Q: What does PBE+D3 give for a (010)-oriented surface of ordered AlP<sub>0.5</sub>As<sub>0.5</sub> (space group Cm) (4.0-Å-thick slab) (remark: doubtful: it includes the strain energy of another functional's geometry)?
A: The surface energy γ is 0.84 J m-2.